{"formula": "the reaction Zn(C2H5)2* → Zn(C2H5)* + C2H5* on Ru(0001) precovered with 9.8 O per nm²", "case": "1.02 nm² cell", "xc": "harmonic transition-state theory on r2SCAN+rVV10//rev-vdW-DF2", "remark": "the same calculation in rev-vdW-DF2 missed its lab check on clean surfaces' barriers; any barrier to entering the layer is left out; may be too fast, as any rise to the separated fragments isn't counted", "log10 of the reactive sticking probability at 300 °C, assuming no blocking by the layer": 0.0}